Q: What does r²SCAN give for the calcium metagermanate perovskite (011) surface in Pnma?
A: The surface energy is 1.23 J/m².

Q: What does r²SCAN give for the hexagonal SmMgPt (11-21) surface in P-62m?
A: The surface energy is 1.09 J/m².